Compound & Space group & System & Functional & Calculated electronic band gap [eV] \\
\hline
Sn$_{2}$Si$_{4}$C$_{5}$Ge & Pmm2, no. 25 & 10 GPa & HISS & 0.00 \\